DFT results

Crystal & Symmetry & Case & Theory & Result & lab value \\
\hline
Be$_{2}$MnTe$_{3}$ & Imm2 & - & r²SCAN+rVV10 & average volume per atom 25 Å³ per atom & - \\
PtSe2 & R-3m & - & DD-r²SCANH with spin-orbit coupling & DD-r2SCANH minimum direct gap minus fundamental gap 0.44 eV & - \\
chalcopyrite ZnSiAs2 & I-42d & (101) surface & r²SCAN+rVV10 & γ$_{surf}$ 1.0 J m⁻² & - \\
Na$_{3}$BiSe$_{3}$ & P2$_{1}$3 & - & DFT (r2SCAN) & high-frequency dielectric constant ε$_{∞}$ (r2SCAN) 6.76 & - \\
tungsten sulfoselenide & P31m & - & r²SCAN+rVV10 & density 8.06 g/cm3; ΔE vs. competing phases 171 meV per atom; E$_{coh}$ 5.32 eV/atom & - \\
BiSnTe & P$\bar{3}$m1 & - & r²SCAN+rVV10 & elastic shear modulus 16 GPa; Young's modulus 42 GPa & - \\
zirconium oxysulfide & R$\bar{3}$m & - & hybrid DFT (HSE06) & calculated minimum direct band gap 3.29 eV; density 4.19 g/cm3; ΔE vs. competing phases 64 meV per atom & ZrOS (cubic, P213): density 4.87 g/cm³ \\
BeSnP$_{2}$ & I$\bar{4}$2d & temperature: 300 & DFT (PBEsol) & maximum directional κ$_{lat}$ at room temperature from the phonon BTE with PBEsol force constants 32.09 W/mK; κ$_{l}$,avg (300 K, isotopically pure, BTE, PBEsol) 35.59 W/mK; τ$_{4ph}$⁻¹/τ$_{tot}$⁻¹ of heat-carrying modes (300 K, BTE, PBEsol) 7.1 %; PBEsol BTE phonon MFP at 50% thermal conductivity accumulation at room temperature 431.1 nm; κ$_{L}$ along a at room temperature (PBEsol, phonon BTE) 32.09 W/mK; PBEsol phonon thermal conductivity in the b direction at room temperature from Boltzmann transport theory 32.09 W/mK & - \\